Calculated properties

Crystal  Space group  Method  Result
K3Na3CuBr8  C2/m  r²SCAN+U+rVV10  mean Bader charge (K) 0.83 e; mean Bader charge (Na) 0.88 e; mean Bader charge (Cu) 0.86 e; mean Bader charge (Br) -0.75 e
Mg4In2Ga5  P2/m  r2SCAN meta-GGA  mean Bader charge (Mg) 1.53 e; mean Bader charge (In) -0.47 e; mean Bader charge (Ga) -1.04 e
K3MoO4F  Pnma  r2SCAN meta-GGA  mean Bader charge (K) 0.88 e; mean Bader charge (Mo) 2.67 e; mean Bader charge (O) -1.11 e; mean Bader charge (F) -0.86 e
Sc3Hf3FeBi2  P-62m  r2SCAN meta-GGA  mean Bader charge (Sc) 1.41 e; mean Bader charge (Hf) 0.67 e; mean Bader charge (Fe) -2.54 e; mean Bader charge (Bi) -1.85 e
Mg2PdSn  Pmmn  r2SCAN meta-GGA  mean Bader charge (Mg) 1.56 e; mean Bader charge (Pd) -1.77 e; mean Bader charge (Sn) -1.35 e
La2RhIrB2N2  P-4m2  r2SCAN meta-GGA  mean Bader charge (La) 1.78 e; mean Bader charge (Rh) -0.44 e; mean Bader charge (Ir) -0.79 e; mean Bader charge (B) 0.83 e; mean Bader charge (N) -2.00 e
CaAgTl  P-6m2  r2SCAN meta-GGA  mean Bader charge (Ca) 1.39 e; mean Bader charge (Ag) -0.65 e; mean Bader charge (Tl) -0.74 e
C4H10O2SSn  Pnma  r²SCAN+rVV10  mean Bader charge (Sn) 1.87 e; mean Bader charge (H) 0.04 e; mean Bader charge (C) 0.18 e; mean Bader charge (O) -1.28 e; mean Bader charge (S) -0.46 e
Cs2MgU2Se6  C2/m  r²SCAN+rVV10  mean Bader charge (Cs) 0.80 e; mean Bader charge (Mg) 1.69 e; mean Bader charge (U) 1.97 e; mean Bader charge (Se) -1.21 e
V14WAl  Cmmm  r2SCAN meta-GGA  mean Bader charge (V) 0.12 e; mean Bader charge (W) -1.47 e; mean Bader charge (Al) -0.18 e
Y2PtSe  R-3m  r2SCAN meta-GGA  mean Bader charge (Y) 1.80 e; mean Bader charge (Pt) -2.12 e; mean Bader charge (Se) -1.49 e
Zn2CrV3O8  R-3  r²SCAN+U  mean Bader charge (Zn) 1.34 e; mean Bader charge (Cr) 1.85 e; mean Bader charge (V) 1.93 e; mean Bader charge (O) -1.29 e
ScCu6Si2  P4/mmm  r2SCAN meta-GGA  mean Bader charge (Sc) 1.61 e; mean Bader charge (Cu) -0.14 e; mean Bader charge (Si) -0.38 e
BaMgGa3  I-4m2  r2SCAN meta-GGA  mean Bader charge (Ba) 1.18 e; mean Bader charge (Mg) 1.42 e; mean Bader charge (Ga) -0.87 e
Cs2PrSmSe4  P2/m  r²SCAN+rVV10  mean Bader charge (Cs) 0.77 e; mean Bader charge (Pr) 1.90 e; mean Bader charge (Sm) 1.89 e; mean Bader charge (Se) -1.33 e
C3H8INO2  P21/c  r²SCAN+rVV10  mean Bader charge (C) 0.66 e; mean Bader charge (H) 0.29 e; mean Bader charge (O) -1.23 e; mean Bader charge (N) -1.14 e; mean Bader charge (I) -0.70 e